Simulation summary

We ran DFT-r2SCAN on Y3Au2Zn9 in Immm and found that its C_abs/V of a small sphere in water (400–700 nm) is 19 μm²/μm³ and its C_abs/V of a small sphere in water (700–1350 nm) is 4.2 μm²/μm³.

We ran DFT-r2SCAN on CeFeSiN in P4/nmm, No. 129 and found that its C_abs/V of a small sphere in water (400–700 nm) is 17 μm²/μm³ and its C_abs/V of a small sphere in water (700–1350 nm) is 6.1 μm²/μm³.

When V4InGaC2 in P-6m2, No. 187 is calculated with DFT-r2SCAN, the C_abs/V of a small sphere in water (400–700 nm) is 12 μm²/μm³ and the C_abs/V of a small sphere in water (700–1350 nm) is 5.4 μm²/μm³.

When Y2MgP in R-3m, No. 166 is calculated with r2SCAN+rVV10, the C_abs/V of a small sphere in water (400–700 nm) is 18 μm²/μm³ and the C_abs/V of a small sphere in water (700–1350 nm) is 13 μm²/μm³.

We ran DFT-r2SCAN on La2MgCu4Zn3 in P-4m2, No. 115 and found that its C_abs/V of a small sphere in water (400–700 nm) is 28 μm²/μm³ and its C_abs/V of a small sphere in water (700–1350 nm) is 3.4 μm²/μm³.

We ran DFT-r2SCAN on BaNi2In2 in C2/m, No. 12 and found that its C_abs/V of a small sphere in water (400–700 nm) is 24 μm²/μm³ and its C_abs/V of a small sphere in water (700–1350 nm) is 6.5 μm²/μm³.

We ran DFT-r2SCAN on Cu2AuSi in Pmm2 and found that its C_abs/V of a small sphere in water (400–700 nm) is 19 μm²/μm³ and its C_abs/V of a small sphere in water (700–1350 nm) is 3.3 μm²/μm³.

We ran DFT-r2SCAN on CaAg2Au4Sn in R-3m and found that its C_abs/V of a small sphere in water (400–700 nm) is 15 μm²/μm³ and its C_abs/V of a small sphere in water (700–1350 nm) is 2.8 μm²/μm³.

When Y5GaAl4 in P4/mmm, No. 123 is calculated with DFT-r2SCAN, the C_abs/V of a small sphere in water (400–700 nm) is 12 μm²/μm³ and the C_abs/V of a small sphere in water (700–1350 nm) is 2.7 μm²/μm³.

When SmPdSb in P63/mmc, No. 194 is calculated with DFT-r2SCAN, the C_abs/V of a small sphere in water (400–700 nm) is 15 μm²/μm³ and the C_abs/V of a small sphere in water (700–1350 nm) is 3.3 μm²/μm³.

When LaAu2Ga2 in I4/mmm is calculated with DFT-r2SCAN, the C_abs/V of a small sphere in water (400–700 nm) is 21 μm²/μm³ and the C_abs/V of a small sphere in water (700–1350 nm) is 4.9 μm²/μm³.

We ran DFT-r2SCAN on ZrPdSb in Pnma, No. 62 and found that its C_abs/V of a small sphere in water (400–700 nm) is 13 μm²/μm³ and its C_abs/V of a small sphere in water (700–1350 nm) is 5.2 μm²/μm³.